With MACE-MPA-0 (machine-learned potential), we obtain for V4InGaC2 (P-3m1) (2 + 2 superlattice) a bulk modulus of 167 GPa.

Calculations on orthorhombic ScTiAu2 (Pmm2, no. 25) (1/1 SL) with HSE06 yield a calculated bandgap energy of 0.00 eV.

Calculations on trigonal MnFeW2P4 (P-3m1, no. 164) (1/1 SL) with WC yield a DOS within ~0.4 eV of E_F of 0.604 states/eV per atom, a spin polarisation in the vicinity of the Fermi level of -6.92 % and a highest spin magnetic moment among all atomic sites of 1.615 μB.

Calculations on tetragonal CdHgSe2 (P-4m2, no. 115) (3/3 SL) with r2SCANh yield a calculated bandgap energy of 0.56 eV.

Calculations on Ti4CO2N (P4/mmm) (2 + 2 superlattice) with SevenNet-0 (machine-learned potential) yield an atomic volume of 9.7 Å3/atom.

Calculations on eta-AuSn4 (Ccce, no. 68) with SCAN yield a DOS within ~0.4 eV of E_F of 0.394 states/eV per atom.

With PBEsol, we obtain for tetragonal MgAgAs (P4/nmm, no. 129) a formation energy from the elements of -0.31 eV atom⁻¹.

Calculations on tetragonal Ca2Cu2BiSb (P-4m2, no. 115) (1/1 SL) with r2SCAN+D4 yield a DOS within ~0.4 eV of E_F of 0.061 states/eV per atom.